hydroxylated rutile SnO2(110), with 4.7 terminal OH and 4.7 bridging OH per nm², reaction O-H* + MoO2Cl2 → O-MoO2Cl* + HCl at a full inhibitor layer of (dimethylamino)trimethylsilane (bound by SiMe3(NMe2) + H* → SiC3H9* + C2H7N; 2.3 per nm²), 1.29 nm² cell, gas at 10 Pa by transition-state theory on r²SCAN+rVV10 (remark: not checked against measurements; from a constrained structure, not a true saddle; sensitive to the slab's thickness; the products lie above the transition state; with estimated vibrations) => Arrhenius parameter E_a for the rate constant from the adsorbed state at 400 °C 0.54 eV, log10(A / s⁻¹) for the reaction from the adsorbed state at 400 °C 12.5, log10[k(400 °C)/s⁻¹] for the adsorbed precursor state reacting 8.5, log10 of the reactive sticking coefficient at 400 °C -8.6
clean Pt(111) surface, reaction C4H9S* + H2 → BuSH + H* at a full inhibitor layer of butanethiol (bound by BuSH → C4H9S* + ½ H2; 5.4 per nm²), 1.67 nm² cell, gas at 10 Pa by transition-state theory on r²SCAN+rVV10 (remark: this method missed its lab check on layers' densities and losses; a lower path may exist; the reference surface relaxed to a lower form) => Arrhenius parameter E_a for the rate constant from the adsorbed state at 250 °C 0.67 eV, log10(A / s⁻¹) for the reaction from the adsorbed state at 250 °C 9.2, log10[k(250 °C)/s⁻¹] for the adsorbed precursor state reacting 2.7, log10(k_rev/s⁻¹) at 250 °C 11.5, log10 of the reactive sticking coefficient at 250 °C -8.8
clean Cu(111) surface, reaction Co(CO)3(NO) → Co(CO)2(NO)* + CO* at a full inhibitor layer of aniline (bound by aniline → C6H6N* + ½ H2; 5.4 per nm²), 1.48 nm² cell, gas at 10 Pa by transition-state theory on optB88-vdW//r²SCAN+rVV10 (remark: not checked against measurements; a surface atom is drawn up, over an unknown barrier; an unconfirmed saddle; with estimated vibrations) => Arrhenius parameter E_a for the rate constant from the adsorbed state at 250 °C 2.10 eV, log10[k(250 °C)/s⁻¹] for the adsorbed precursor state reacting -7.7, log10(k_rev/s⁻¹) at 250 °C 12.2, log10(forward TOF / s⁻¹) at 250 °C, without the back reaction -17.6
W(110) with a (2×1) array of threefold-coordinated O adatoms at a coverage of 0.5 ML, reaction Ru(tmm)(CO)3 → Ru(tmm)(CO)2* + CO* (Ru(tmm)(CO)3 = tricarbonyl(trimethylenemethane)ruthenium) at a full inhibitor layer of aniline (bound by aniline → C6H6N* + ½ H2; 3.5 per nm²), 1.70 nm² cell, gas at 10 Pa by transition-state theory on rev-vdW-DF2//r²SCAN+rVV10 (remark: not checked against measurements; from a constrained structure, not a true saddle; with estimated vibrations) => Arrhenius parameter E_a for the rate constant from the adsorbed state at 250 °C 3.99 eV, log10[k(250 °C)/s⁻¹] for the adsorbed precursor state reacting -27.4, log10 of the reactive sticking coefficient at 250 °C -42.5
silicon (100) surface, 2×1 dimer reconstruction, with one chlorine atom on each dimer atom, reaction MoOCl4 → MoOCl4 (which only trades Cl with the surface, and is left with no bond to it), 1.18 nm² cell, gas at 10 Pa by transition-state theory on HSE06-D3(BJ)//r²SCAN+rVV10 (remark: r2SCAN+rVV10 missed its lab check on sticking probabilities; the saddle covers only part of the step) => Arrhenius parameter E_a for the rate constant from the adsorbed state at 250 °C 1.08 eV, log10[k(250 °C)/s⁻¹] for the adsorbed precursor state reacting 1.3, log10(forward TOF / s⁻¹) at 250 °C, without the back reaction -6.8
clean (100)-oriented TiN surface, reaction [C4H9S]* + LaCp3 → C5H5* + [C4H9S]La(C5H5)2 (LaCp3 = tris(cyclopentadienyl)lanthanum) at a full inhibitor layer of butanethiol (bound by BuSH → C4H9S* + ½ H2; 5.6 per nm²), less one molecule per cell,, 1.78 nm² cell, gas at 10 Pa by transition-state theory on rev-vdW-DF2//r²SCAN+rVV10 (remark: not checked against measurements; from a constrained structure, not a true saddle; the reference layer relaxed to a lower form; the top may be a constrained point on the way into the layer; with estimated vibrations) => Arrhenius parameter E_a for the rate constant from the adsorbed state at 250 °C 2.13 eV, log10[k(250 °C)/s⁻¹] for the adsorbed precursor state reacting -7.5, log10 of the reactive sticking coefficient at 250 °C -17.6
clean Ru(0001) surface, reaction Hf(NMe2)4 → C8H23HfN4* + H* (by C-H scission; Hf(NMe2)4 = tetrakis(dimethylamido)hafnium) at a full inhibitor layer of phenol (bound by phenol → C6H5O* + ½ H2; 2.5 per nm²), 1.57 nm² cell, gas at 10 Pa by transition-state theory on optB88-vdW//r²SCAN+rVV10 (remark: not checked against measurements; with estimated vibrations) => Arrhenius parameter E_a for the rate constant from the adsorbed state at 250 °C 0.74 eV, log10[k(250 °C)/s⁻¹] for the adsorbed precursor state reacting 1.5, log10(k_rev/s⁻¹) at 250 °C 5.0, log10 of the reactive sticking coefficient at 250 °C -8.8
θ-TaN(0001), with a full layer of NH in the places of the next N, reaction N-H* + MoO2Cl2 → N-MoOCl2(OH)*, 0.89 nm² cell, gas at 10 Pa by transition-state theory on r²SCAN+rVV10 (remark: this method missed its lab check on sticking probabilities; crowded by its periodic images; the adsorbed molecule is an ion) => Arrhenius parameter E_a for the rate constant from the adsorbed state at 250 °C 0.91 eV, log10(A / s⁻¹) for the reaction from the adsorbed state at 250 °C 12.0, log10[k(250 °C)/s⁻¹] for the adsorbed precursor state reacting 3.2, log10(forward TOF / s⁻¹) at 250 °C, without the back reaction -0.1